Computed values

At the GGA-PBEsol level, LiIn3As2S2 (P-4m2, #115) shows an E_f of -0.6 eV/atom. At the optB88-vdW level, CsO2Cl (Cmcm) (+3% biaxial strain in the (100) plane) shows a m_h* (harmonic average over directions) of 2.321 m₀.